We ran B2GP-PLYP-D3(BJ)//ωB97X-D3(BJ) on gas-phase SiCl⁺ production via e⁻ + SiCl(NH3) → SiCl⁺ + NH3 + 2e⁻ (remark: not checked against measurements) and found that its thermochemical reaction threshold ΔE(0 K) is 8.11 eV.

When O vacancy with 2 added H atoms near the amorphous Al2O3/amorphous InGa3Zn2O8 interface (1.2 Å into the a-Al2O3 from interface 1) is calculated with DFT (r2SCAN) (remark: one site in one model; the passivant doesn't stay bonded at the defect; its depth differs with its charge; this method missed its lab check), the equilibrium O-H bond length, charge state +4 is 0.982 Å, the O-H stretch harmonic vibrational frequency in the +4 charge state is 3363 cm^-1, the anharmonic O-H stretch vibration wavenumber, q = +4 is 3076 cm^-1, the harmonic O–deuterium stretch wavenumber, q = +4 is 2449 cm^-1 and the anharmonically corrected O-D stretch wavenumber for charge state +4 is 2297 cm^-1.

We ran r2SCAN+rVV10 on a substrate-free Hf0.5Zr0.5O2 film with a thickness of 6 cation layers, cut parallel to the (001) plane of the polar Pca21 crystal (polar c axis, alternating Hf/Zr planes, F⁻ and H⁺ added to the positive and negative faces respectively, 1 of each per 26 Å² surface cell) (remark: not checked against measurements; sensitive to the arrangement of H) and found that its vacuum level step across the film (positive-polarization side minus negative-polarization side) is -0.02 eV.

We ran PBE0-D3(BJ)//ωB97X-D3(BJ) on the gas-phase dissociation Ga(acac)3 → Ga(acac)2 + acac (acac: acetylacetonato) (remark: not checked against measurements) and found that its energy required to break the bond at T = 0 K is 3.99 eV.

When Fe on Co's site in Co [Fm-3m] is calculated with DFT-PBEsol (remark: the same calculation in RPBE missed its lab check), the defect relaxation volume is 0.9 Å3, the rate of change of formation energy with (111) in-plane biaxial tensile strain is -19 meV/% and the dE_f/dε (uniaxial stress ∥ [100], tensile ε > 0) is -4 meV/%.

We ran harmonic transition-state theory on optB88-vdW//rev-vdW-DF2 on SiH3CH3(a) → CH3(a) + SiH3(a) at the Si-terminated MoSi2(112) surface, tetragonal polymorph (remark: the same calculation in rev-vdW-DF2 missed its lab check on barriers; the surface itself rearranges) and found that its log₁₀ of the forward rate constant k_f (s⁻¹) at 200 °C is -2.9, its log₁₀ of the forward rate constant k_f (s⁻¹) at 300 °C is -0.5, its log₁₀ of the forward rate constant k_f (s⁻¹) at 400 °C is 1.2, its log10 k_b (s⁻¹ per site, unit coverages) at 300 °C is -9.3 and its log10 of the fraction of gas-phase collisions with the surface that lead to reaction at 300 °C is -12.1.

We ran scalar-relativistic r2SCAN on the isolated neutral Cs–La diatomic system (lowest-energy electronic solution found) and found that its relative energy E_rel of the second-lowest vs. the lowest electronic configuration found at 2.8 Å is 0.01 eV, its relative energy E_rel of the second-lowest vs. the lowest electronic configuration found at 3 Å is 0.01 eV and its relative energy E_rel of the second-lowest vs. the lowest electronic configuration found at 3.25 Å is 0.06 eV.

When the reaction H2(g) → H* + H* (dissociative adsorption; H goes to the Al adatom and H to the N rest atom) at an adatom and the nearest rest atom (bare Al and bare N) on AlN(000-1)-(2×2)-Al_ad, clean surface (lateral cell area of 1.00 nm²) is calculated with transition-state theory on RPBE//r2SCAN+rVV10 (remark: r2SCAN+rVV10 missed its lab check on barriers), the base-10 logarithm of the per-site rate (s⁻¹, per free site) of barrier crossing from the gas at 1 Torr and 1100 °C is 2.3, the base-10 logarithm of the per-site rate (s⁻¹, per free site) of barrier crossing from the gas at 1 Torr and 1350 °C is 2.6 and the base-10 logarithm of the per-site rate (s⁻¹, per free site) of barrier crossing from the gas at 1 Torr and 1600 °C is 2.8.

When dissociative electron ionisation of an isolated BaO molecule into Ba⁺, neutral O and 2 outgoing electrons is calculated with CCSD(T)//ωB97X-D3(BJ) (remark: not checked against measurements), the thermochemical reaction threshold ΔE(0 K) is 10.74 eV.

We ran hybrid DFT (HSE06) on nitrogen at an interstitial site (N_i) in α-Al2O3 (charge +2, spin 1/2, about C1 symmetry, nucleus: Al with 6 O at 1.81 to 2.03 Å, 2.55 Å from the atom with the most spin) (remark: a lower, rearranged state exists; the isotropic part lacks core polarization) and found that its ²⁷Al isotropic hyperfine coupling constant is 27.7 MHz and its ²⁷Al dipolar hyperfine coupling b (A_∥ = a_iso + 2b) is 2.68 MHz.

When the reaction In* + 3 F* + 2 pyridine(g) → In vacancy + InF3(py)2(g) (py = pyridine) at a top In atom (originally bonded to 6 F) on InF3(01-12) (1.17 nm² cell) is calculated with RPBE//r2SCAN+rVV10 (remark: not checked against measurements), the total reaction energy per atom removed is 1.48 eV.

We ran HSE06 ΔSCF on r2SCAN geometries on an O atom (of a hydroxyl; neighbours Ga at 1.87 Å (which has 5 O), In at 2.19 Å (5 O); H at 0.978 Å; 0.98 Å from the defect) at interstitial H (charge +1; as a hydroxyl; nearest metals Ga at 2.4 Å, Ga at 2.5 Å, In at 2.7 Å, Ga at 2.8 Å and Ga at 3.0 Å) in amorphous In-Ga oxide (In:Ga = 1:5) (remark: a learned potential made the glass; without the cell's charged background, about 0.2 eV higher per unit of positive charge) and found that its O 1s XPS binding energy shift vs. the mean over O atoms in the defect-free film is 1.35 eV.